First-principles data

the aqueous equilibrium [Ru(H2O)6]³⁺ + C5H7NO4²⁻ ⇌ [Ru(C5H8NO4)(OH)(H2O)3]⁺ + 2 H2O, ligand, in any protonation state: L-glutamate by LC-ωPBE-D3(BJ)/SMD//B3LYP-D4 with no outer waters (remark: the same calculation in ωB97M-V/SMD missed its lab check; the method's mean absolute error on like measurements is 8.8 log units) => log K for binding at 25 °C 40.2
formation of NH2* and H* from NH3* on the Rh(111) slab with Cp preadsorbed at a surface density of 1.9 nm⁻², 1.57 nm² cell by optB88-vdW//rev-vdW-DF2 (remark: the same calculation in rev-vdW-DF2 missed its lab check on clean surfaces' barriers) => reaction barrier measured from the adsorbed reactant 1.31 eV, reverse activation energy relative to the separately adsorbed products 1.17 eV, transition-state energy referenced to the vapor-phase reactant 0.41 eV